Computed values

We ran r2SCAN+rVV10 on C8H12CdN6O4S2 [P21/c, monoclinic] and found that its theoretical band gap is 3.2 eV. We ran r2SCAN meta-GGA on SrLa2Zn [P4/mmm, tetragonal] and found that its width of hyperbolic range is 0.00 eV and its mean interband ε2 from 800 to 2500 nm is 35. When Li2HfBr6 [P-31m, trigonal] is calculated with r2SCAN+rVV10, the volume is 26 Å³ per atom. We ran r2SCAN meta-GGA on SrLaCuGaO5 [Cc] and found that its energy above hull is 5 meV/atom, its cohesive energy is 5.47 eV/atom and its density is 5.96 g/cm³. We ran r2SCAN+rVV10 on Sr2Pd4InBi3 [P-4m2, tetragonal] and found that its reflectance (450 nm) is 28 %, its reflectance (550 nm) is 52 %, its reflectance (633 nm) is 63 % and its reflectance (650 nm) is 65 %. We ran r2SCAN+rVV10 on Ba2Pt3AgSb4 [P-4m2, tetragonal] and found that its unscreened plasma energy of free electrons is 3.93 eV, its least unscreened plasma energy over polarisations is 2.68 eV, its lowest plasmon is 12.36 eV, its plasmonic quality −ε1/ε2 at 633 nm is 0.06, its sunlight absorbed by an opaque piece is 46 % and its daylight through a 10 nm film is 42 %. When YSiF7 [P21/c] is calculated with r2SCAN meta-GGA, the field gradient Vzz (Y) is -6.32 ×10²¹ V/m², the field gradient's asymmetry (Y) is 0.43, the field gradient Vzz (Si) is -0.31 ×10²¹ V/m² and the field gradient's asymmetry (Si) is 0.22. We ran r2SCAN+U on Rb3K3PuBr8 [R-3m, rhombohedral] and found that its sizes of spin moments (with spin-orbit coupling, Pu) is 5.44 μB and its net spin moment (with spin-orbit coupling) is 5.87 μB per formula unit. When Sr3ZnCoO6 [C2/c] is calculated with r2SCAN+U, the largest spin moment within a sphere is 1.01 μB, the mean spin splitting in the top 1 eV of filled states is 0.017 eV, the mean spin splitting in the bottom 1 eV of empty states is 0.020 eV and the best other order less best altermagnet is 0.0 meV per magnetic atom. We ran r2SCAN meta-GGA on Ca2Pd7P4 [Pmn21, orthorhombic] and found that its mean Bader basin volume (Ca) is 13.1 Å³, its mean Bader basin volume (Pd) is 17.5 Å³ and its mean Bader basin volume (P) is 16.7 Å³. When Cu3(TeO3)2Cl2 [C2/m] is calculated with r2SCAN+rVV10, the electron mass (along b) is 0.72 m_e, the electron mass (at 5° from [101]) is 2.8 m_e and the electron mass (at 5° from [10−1]) is 13 m_e. When Ag2FeSnSe4 [Pmn21, orthorhombic] is calculated with r2SCAN+rVV10, the elastic constant (C44) is 11.3 GPa, the elastic constant (C55) is 9.8 GPa and the elastic constant (C66) is 9.0 GPa. We ran r2SCAN+U shifted to the HSE06 gap on CrSO4·3H2O [Cc, monoclinic] and found that its refractive index at long wavelengths is 1.55, its electronic permittivity is 2.40, its refractive index at 589 nm is 1.56, its birefringence at long wavelengths is 0.028, its birefringence at 589 nm is 0.029 and its Abbe number is 78. We ran r2SCAN meta-GGA on TcRu [P-6m2, hexagonal] and found that its nearest neighbours (Tc–Ru) is 2.67 Å. We ran r2SCAN meta-GGA on Hf4MoPd3 [P4/mmm, tetragonal] (remark: metallic, and in good metals electrons carry most of the heat) and found that its bulk over shear modulus is 3.94, its longitudinal sound speed is 4.08 km/s, its transverse sound speed is 1.78 km/s, its mean sound speed is 2.00 km/s, its Debye temperature is 227 K and its minimum lattice thermal conductivity is 0.62 W/(m K). We ran HSE06 hybrid DFT on CaYAgS3 [C2/m, monoclinic] and found that its theoretical least direct gap is 1.63 eV and its theoretical band gap with spin-orbit coupling is 1.58 eV. When Ba2OSe [P4/nmm, tetragonal] is calculated with r2SCAN+rVV10, the formation energy is -2.6 eV per atom. When Au3Sn2Ge2 [C2/m, monoclinic] is calculated with r2SCAN meta-GGA, the plasma frequency is 5.61 eV, the rms Fermi velocity is 8.90 ×10⁵ m/s, the resistivity times mean free path is 14.8 ×10⁻¹⁶ Ω m², the lowest plasma frequency is 4.99 eV, the highest plasma frequency is 6.27 eV and the resistivity times mean free path along best axis is 12.5 ×10⁻¹⁶ Ω m². When Zr6AuZn5 [Immm, orthorhombic] is calculated with r2SCAN meta-GGA, the states at the Fermi level is 0.64 per eV per atom. We ran r2SCAN+U on Cs4Ag3NpBr12 [Im-3m, cubic] and found that its field gradient Vzz (Cs) is 3.50 ×10²¹ V/m², its field gradient's asymmetry (Cs) is 0.00, its quadrupole coupling size (Cs) is 0.291 MHz, its highest NQR line (Cs) is 0.062 MHz, its field gradient Vzz (Ag) is -0.74 ×10²¹ V/m² and its field gradient's asymmetry (Ag) is 0.00. We ran r2SCAN meta-GGA on ScPd4Cu [C2/m] and found that its states at the Fermi level is 0.36 per eV per atom. When Li2CeMnS4 [Imma, orthorhombic] is calculated with r2SCAN meta-GGA, the electron density of states mass is 26 m_e, the effective density of conduction states at 300 K is 3.3e+21 per cm³, the distance to the next conduction band of its spin is 0.00 eV, the hole mass is 0.99 m_e, the hole density of states mass is 2.1 m_e and the effective density of valence states at 300 K is 7.7e+19 per cm³. When Cr2ZrSbO8 [Cmmm, orthorhombic] is calculated with r2SCAN+U, the log moment slope with log volume is 0.63 and the hydrostatic bulk modulus is 216 GPa. When BaPd2Ge [Cmcm, orthorhombic] is calculated with r2SCAN meta-GGA, the interband ε2 (3 eV) is 9.6 and the interband ε2 (5 eV) is 5.2. When Sr2Al2Si3 [C2/m, monoclinic] is calculated with r2SCAN meta-GGA, the elastic constant (C44) is 37.8 GPa, the elastic constant (C55) is 39.1 GPa, the elastic constant (C66) is 26.1 GPa, the elastic constant (C15) is -10.5 GPa, the elastic constant (C25) is 7.8 GPa and the elastic constant (C35) is -7.9 GPa. When AgNpZrS4 [Imma, orthorhombic] is calculated with r2SCAN meta-GGA, the nearest neighbours (Zr–S) is 2.56 Å, the nearest neighbours (Ag–S) is 2.57 Å and the nearest neighbours (Np–S) is 2.76 Å. We ran r2SCAN meta-GGA on CrCo2ZnN [P4/mmm, tetragonal] and found that its permittivity at 633 nm (ε1) is -1.4 and its permittivity at 633 nm (ε2) is 18. When Hg3Te3SO12 [P-1, triclinic] is calculated with r2SCAN+rVV10, the formation energy is -1.0 eV per atom. When SrMg3Ir2 [P6/mmm] is calculated with r2SCAN meta-GGA, the mean Bader basin volume (Sr) is 19.5 Å³, the mean Bader basin volume (Mg) is 7.6 Å³ and the mean Bader basin volume (Ir) is 41.1 Å³. When La10Si3Sb3 [P-62m, hexagonal] is calculated with r2SCAN meta-GGA, the net magnetic moment is 0.4 μB per atom. When CsNaAgAs [P21/m, monoclinic] is calculated with r2SCAN+rVV10, the electron mass (along b) is 0.14 m_e, the electron mass (at 12° from [10−1]) is 0.67 m_e and the electron mass (at 14° from [101]) is 0.83 m_e. We ran r2SCAN + SOC on CuInSiTe4 [I-4, tetragonal] and found that its r2SCAN gap with the coupling is 1.06 eV.